DFT results

Compound & Symmetry & System & Functional & Remark & Ag 3d core-level shift with respect to Ag_Zn in the -1 charge state [eV] & Initial-state contribution to the Ag 3d core-level shift relative to substitutional Ag on the Zn site in charge state -1 [eV] & Core-hole screening contribution to the Ag 3d binding-energy shift with respect to substitutional Ag_Zn with charge -1 [eV] \\
\hline
wurtzite zinc oxide & P63mc, no. 186 & silver-hydrogen pair (Ag_Zn–H_i), charge 0, atom: Ag with 1 H at 1.96 Å, 3 O at 2.18 to 2.20 Å and 2 Zn at 2.82 Å, part of the defect & r2SCAN ΔSCF & such values missed their lab check, which had only other elements & 1.50 & 1.74 & -0.24 \\